Calculated properties

Crystal & Space group & System & Method & Remark & Result \\
\hline
Co3Cu & R-3m & (11-20) surface, 3.7 Å film & PBEsol & - & total magnetic moment per atom 1.35 μB/atom \\
thallium carbonate & C2/m & (001) surface, d_slab = 12.8 Å & r²SCAN+rVV10 & - & valence band maximum below the vacuum level 5.76 eV \\
CdCu2Se2SiTe2 & P1 & - & r²SCAN0 & - & calculated E_gap 2.28 eV \\
Cu4Ni2Sc & I4/mmm & (101) surface, d_slab = 7.4 Å & PET-OMat-S (machine-learned potential) & - & surface energy γ 1.75 J/m^2 \\
In2GaAl3Sb6 & Pmm2 & neutral Ga-on-In antisite, 48-atom cell, from the pure elements & r²SCAN & - & formation enthalpy 0.02 eV \\
BaHfO8V2 & P-3m1 & N_O center (3-fold site), N doping level: 4.17% & HSE06 & - & calculated ε(lowest unoccupied) − ε(highest occupied) 2.239 eV; net spin magnetic moment per cell 1 μB; maximum local spin moment 0.630 μB \\
Pt5Rh6Ta & Cmmm & - & OFR2 & - & density of states within about 0.4 eV of the Fermi energy 1.135 states/eV per atom \\
ordered AlP0.6As0.4 & C2 & (100) surface, d_slab = 13.2 Å & r²SCAN & - & electron affinity (EA) 4.68 eV \\
Mn5Si3-type Si3Zr5 & - & Ag_Zr center (8-fold site), 1/20 substitution & r²SCAN+SOC & - & ΔE_sub 2.25 eV \\
Nb8Ta3 & C2/m & - & SOGGA & doubtful: it includes the strain energy of another functional's geometry & formation enthalpy 0.01 eV/atom \\
La2Au3Zn4Ga & P-4m2 & - & PBEsol & - & density of states within about 0.4 eV of the Fermi energy 0.616 states/eV per atom \\
InGaSTe & - & neutral Te-on-S antisite in a sheet, 36-atom cell & HISS & - & calculated largest eigenvalue gap in the neighborhood of the Fermi level 2.746 eV; calculated ε(lowest unoccupied) − ε(highest occupied) 2.746 eV \\